First-principles data

Compound  Space group  Case  Theory  Result
Hg₄Se₃IF  P4̄3m  -  r2SCAN+rVV10  volume 28.7 Å³/atom
Ba₃Zn₂O₅  P2₁/c  -  DFT (r2SCAN)  magnetic moment 0.00 μB/atom
NbF3  Ibam  -  DFT (r2SCAN)  volume 17.4 Å³/atom
Mg₂NbN₃  I4/m  -  DFT (r2SCAN)  electronic permittivity by r2SCAN 4.59
PdTa2O7  C2/c  -  r2SCAN+rVV10  magnetic moment 0.00 μB/atom
calcite-type VBO3  R-3c  double counting: following, kelvin: 600  r2SCAN+DMFT at 600 K  magnetic ions' share of the states at the poorer edge of the gap by DMFT, taken as 0 if there is no gap or a wide band sets it 91 %
SrCa₄O₅  I4/m  -  SCAN  density 3.79 g/cm³
SrW₄Ge  Pmma  -  DFT (r2SCAN)  density 11.84 g/cm³; energy above competing phases 107 meV/atom; cohesive energy 6.39 eV/atom; states at Fermi level 0.36 per eV per atom
V₂Ru₃Si  P3̄m1  -  DFT (r2SCAN)  volume 13.0 Å³/atom
HfNiAs₂  P3̄m1  -  r2SCAN+rVV10  formation energy -0.72 eV/atom
FeInO₃  Pnma  -  DFT (r2SCAN)  largest atomic moment 3.82 μB; magnetisation 0.00 T; lead of parallel spins over the best other order -252 meV per magnetic atom
TcCCl₇  C2/m  -  r2SCAN+rVV10  density 2.81 g/cm³; energy above competing phases 6 meV/atom; cohesive energy 3.32 eV/atom